r²SCAN gives hexagonal SmPdSb (No. 194) a total DOS at the Fermi energy calculated with SOC of 0.31 per eV per atom.
r²SCAN gives orthorhombic La$_{2}$RhAu (No. 38) a total DOS at the Fermi energy calculated with SOC of 0.59 per eV per atom.
r²SCAN predicts that Eu2Pt2O7 (Fd-3m) has a total DOS at the Fermi energy calculated with SOC of 0.50 per eV per atom.
r²SCAN predicts that HfNbCS (P-6m2) has a total DOS at the Fermi energy calculated with SOC of 0.33 per eV per atom and an E$_{coh}$ (SOC) of 6.95 eV/atom.
r²SCAN predicts that hexagonal Y$_{3}$PtAl$_{3}$Sn$_{2}$ (No. 189) has a total DOS at the Fermi energy calculated with SOC of 0.45 per eV per atom.
r²SCAN predicts that hexagonal SrIr$_{3}$Cu$_{2}$ (No. 191) has a total DOS at the Fermi energy calculated with SOC of 0.76 per eV per atom.
r²SCAN predicts that Sc6Ni2Sb (Immm) has a total DOS at the Fermi energy calculated with SOC of 0.76 per eV per atom.
r²SCAN gives tetragonal TiPd$_{5}$Sn (No. 123) a total DOS at the Fermi energy calculated with SOC of 0.21 per eV per atom.